Q: What does r²SCAN+U give for the (110) surface of NaCrGe<sub>2</sub>O<sub>6</sub> (C2/c, no. 15)?
A: The valence band maximum below the vacuum level is 6.14 eV.

Q: What does HSE06 hybrid DFT give for tetragonal BaMoO<sub>4</sub>?
A: The a-axis lattice thermal conductivity at 300 K (BTE, HSE06) is 2.28 W m⁻¹ K⁻¹, the BTE-calculated LTC along the b axis at 300 K using HSE06 is 2.28 W m⁻¹ K⁻¹, the c-axis lattice thermal conductivity at 300 K from the Boltzmann transport equation with HSE06 is 1.90 W m⁻¹ K⁻¹, the phonon mean free path at 50% cumulative lattice thermal conductivity at 300 K (BTE, HSE06) is 10.9 nm, the mean lattice contribution to the thermal conductivity at 300 K with all elements monoisotopic (Boltzmann equation, HSE06) is 2.17 W m⁻¹ K⁻¹ and the fractional four-phonon scattering rate Γ<sub>4</sub>/Γ<sub>tot</sub> of heat-carrying phonons at 300 K from the HSE06 Boltzmann transport equation (BTE) is 12.7 %.